Computed values

Ta2VFe3 [P63/mmc]
functional: DFT-PBEsol
DOS within ~0.4 eV of E_F: 1.315 states/eV per atom
spin polarisation in the vicinity of the Fermi level: -11.21 %
maximum spin magnetic moment on a single atom: 0.833 μ_B

Nb2W2STe7 [P3m1], Cl substituting for S, 1 in 4
functional: rVV10
DOS within ~0.4 eV of E_F: 0.553 states/eV per atom

Fe2PtNiN [P4/mmm], Cd substitutional on Ni (Cd_Ni), substitution level 1/6
functional: DFT-PBEsol
DOS within ~0.4 eV of E_F: 0.829 states/eV per atom
spin polarisation in the vicinity of the Fermi level: -54.75 %
net spin magnetization integrated over the cell: 34.77 μ_B
maximum spin magnetic moment on a single atom: 2.446 μ_B

NbIr [P4/mmm], Sb substituting for Nb, 1 in 16
functional: DFT-PBEsol
DOS within ~0.4 eV of E_F: 0.772 states/eV per atom

IrPt2S6 [C2/m], neutral S vacancy (next to 3 Pt), 27-atom cell
functional: r2SCAN+D3(BJ)-ATM
DOS within ~0.4 eV of E_F: 0.387 states/eV per atom

MgAg4Al2 [R-3m]
functional: DFT-PBEsol
DOS within ~0.4 eV of E_F: 0.269 states/eV per atom

Mg3HfCo8 [P3m1]
functional: DFT-PBEsol
DOS within ~0.4 eV of E_F: 1.142 states/eV per atom
spin polarisation in the vicinity of the Fermi level: -42.86 %
maximum spin magnetic moment on a single atom: 1.284 μ_B

Pd2AuSe3 [P-3m1], Cu substitutional on Au (Cu_Au), substitution level 1/6
functional: HISS
DOS within ~0.4 eV of E_F: 0.173 states/eV per atom

HfVCo4 [F-43m]
functional: OFR2
DOS within ~0.4 eV of E_F: 1.325 states/eV per atom
spin polarisation in the vicinity of the Fermi level: 1.27 %
maximum spin magnetic moment on a single atom: 1.406 μ_B

Cu2AlS3 [Cc], Si substitutional on Al (Si_Al), substitution level 1/6
functional: DFT-PBEsol
DOS within ~0.4 eV of E_F: 0.454 states/eV per atom

Mo2V2STe7 [P3m1]
functional: r2SCAN+rVV10
DOS within ~0.4 eV of E_F: 0.343 states/eV per atom
spin polarisation in the vicinity of the Fermi level: 26.33 %
maximum spin magnetic moment on a single atom: 1.358 μ_B

GaAl5 [P-6m2]
functional: PBEsol+D3(BJ)
DOS within ~0.4 eV of E_F: 0.381 states/eV per atom